First-principles data

crystal; symmetry; system; method; DOS within ~0.4 eV of E_F [states/eV per atom]
CuRh3Y2; R-3m; Au substituting for Cu, 25% Au; r2SCAN+SOC; 0.704
InMgNSc2; P4/mmm; C substituting for N, 1 in 8; PBEsol; 0.338